Simulation summary

At the r2SCAN level, a (001)-oriented surface of CaFe2O4-type strontium yttrium oxide (terminated by O over O and Sr, from the bulk band edges) shows an electron affinity of 1.32 eV.
At the HSE06 level, a (001)-oriented surface of SnHf3Sr4O12 in P-1 (terminated by 2 O over 2 Hf, from the bulk band edges) shows an electron affinity of 0.79 eV.
At the r2SCAN+rVV10 level, a (110)-oriented surface of ZnHgTe2 in Pmc21 (terminated by ZnHgTe2 over ZnHgTe2, from the bulk band edges) shows an electron affinity of 4.59 eV.
At the r2SCAN level, a (11-20)-oriented surface of IrMg3O6 in R-3 (terminated by half a layer of Mg over O, from the bulk band edges) shows an electron affinity of 5.15 eV.